Calculated properties

| Compound | Space group | Theory | Enthalpy of mixing ΔH_mix with respect to pure Im-3m tungsten and Im-3m tantalum [meV/atom] | Poisson's ratio (Voigt–Reuss–Hill average) | Longitudinal sound speed in the polycrystalline material [km s⁻¹] | Aggregate shear-wave velocity V_S [km s⁻¹] | Debye characteristic temperature from elastic data [K] |
|---|---|---|---|---|---|---|---|
| Ta5W3 | Im-3m | PET-MAD-S 1.6 (machine-learned potential) | -55.23 | 0.369 | 3.667 | 1.669 | 217.4 |